Q: What does DFT-r2SCAN give for monoclinic As3W2(100) (space group C2/m, #12)?
A: The specific surface energy is 0.70 J/m².